First-principles data

GGA-PBEsol run on YAg₉Bi₂ (P-1), neutral Ag vacancy (V_Ag) (site 3 of 3), calculated in a cell of 36 atoms finished: density of states within about 0.4 eV of the Fermi energy = 0.453 states/eV per atom
r2SCAN meta-GGA run on Cu₉Zn₂Ge (P4/mmm), neutral antisite Zn on the Ge sublattice (Zn_Ge), calculated in a cell of 48 atoms finished: density of states within about 0.4 eV of the Fermi energy = 0.289 states/eV per atom
r2SCAN meta-GGA run on molybdenum monophosphide (P3m1), Y-on-Mo substitution (Y_Mo), 1 out of 18 finished: density of states within about 0.4 eV of the Fermi energy = 0.405 states/eV per atom
GGA-PBEsol run on La₂Pt₄Al₃Si (P-4m2), Au-on-Pt substitution (Au_Pt) (site 1 of 3), 1 out of 16 finished: density of states within about 0.4 eV of the Fermi energy = 0.602 states/eV per atom
vdW-DF2 run on Ir₂Ga (P2/m), Rh-on-Ir substitution (Rh_Ir) (next to 6 Ga and 7 Ir), 1 out of 16 finished: density of states within about 0.4 eV of the Fermi energy = 0.578 states/eV per atom
HSE06 hybrid DFT run on Ca₂Pd₃Bi (R-3m), Sr-on-Ca substitution (Sr_Ca), 25% Sr doping finished: density of states within about 0.4 eV of the Fermi energy = 0.395 states/eV per atom
HSE06 hybrid DFT run on LiBa₅Nb₄O₁₅ (R-3m) finished: density of states within about 0.4 eV of the Fermi energy = 0.139 states/eV per atom
rev-vdW-DF2 run on In₃Sn₅ (Pmmm) finished: density of states within about 0.4 eV of the Fermi energy = 0.525 states/eV per atom
GGA-PBEsol run on FePdP (P4/nmm), As-on-P substitution (As_P), 1 out of 8 finished: density of states within about 0.4 eV of the Fermi energy = 0.915 states/eV per atom, spin polarization near the Fermi level = -36.92 %, net μ_spin per cell = 4.758 μB, maximum site-projected spin moment = 0.583 μB
r²SCAN+rVV10 run on Ca₃Cu₇ZnAg (R-3m) finished: density of states within about 0.4 eV of the Fermi energy = 0.432 states/eV per atom
GGA-PBEsol run on TaMoN (Cm) finished: density of states within about 0.4 eV of the Fermi energy = 0.576 states/eV per atom
r2SCAN meta-GGA run on MoCuAl4 (P4/mmm), V substituting for Mo, 1 in 4 finished: density of states within about 0.4 eV of the Fermi energy = 0.480 states/eV per atom, spin polarization near the Fermi level = 4.40 %, maximum site-projected spin moment = 2.063 μB